## CHNC(CH3)NC(ads) → CNC(CH3)NC(ads) + H(ads) on the Ru(10-15) surface
rev-vdW-DF2 results
stretched C-H bond length in the TS geometry (bond breaking): 1.55 Å
absolute value of the transition-state imaginary frequency, frozen slab: 611 1/cm
q$_{Bader}$(ads) at the TS: -1.10 e
zero-point energy contribution to the forward activation barrier: -0.15 eV